First-principles data

Within MACE-MPA-0 (machine-learned potential), Ti2V2CN (Imm2) is found to have a bulk elastic modulus of 196 GPa.

HfZrCN (I41md) was studied in PET-MAD-S 1.6 (machine-learned potential), where its bulk elastic modulus equals 208 GPa.

Pd6Au2CdAg3 (I4mm) was studied in DFT (PBEsol), where its bulk elastic modulus equals 163 GPa.

IrRh7 (Fm-3m) was studied in DFT (PBEsol), where its bulk elastic modulus equals 308 GPa.

Within PET-MAD-S 1.6 (machine-learned potential), Sc2P (P4/nmm) is found to have a bulk elastic modulus of 98 GPa.

Within HSE06 hybrid DFT, BaCuGe3 (I4mm) is found to have a bulk elastic modulus of 63 GPa.

Within DFT (PBEsol), Ag3TaS2Te2 (C2) is found to have a bulk elastic modulus of 40 GPa.

Within DFT (PBEsol), Ir2Ni4In2BC (I4/mmm) is found to have a bulk elastic modulus of 219 GPa.

LaHf2Ga2 (I4/mmm) was studied in HSE06 hybrid DFT, where its bulk elastic modulus equals 84 GPa.

AlB2N2P (I-4m2) was studied in DFT (PBEsol), where its bulk elastic modulus equals 217 GPa.

Pb2CdSnTe4 (R-3m) was studied in DFT (PBEsol), where its bulk elastic modulus equals 48 GPa.

Cs4Na4Po3Te (I4mm) was studied in PET-MAD-S 1.6 (machine-learned potential), where its bulk elastic modulus equals 14 GPa.

Within PET-OMat-S (machine-learned potential), PdInBi (P63mc) is found to have a bulk elastic modulus of 56 GPa.

Within DFT (PBEsol), Ti4Mo3Ir (Pmmm) is found to have a bulk elastic modulus of 204 GPa.

AuInTe2 (P1) was studied in rVV10, where its bulk elastic modulus equals 27 GPa.

Within PET-MAD-S 1.6 (machine-learned potential), CsRb2BiF6 (R3) is found to have a bulk elastic modulus of 22 GPa.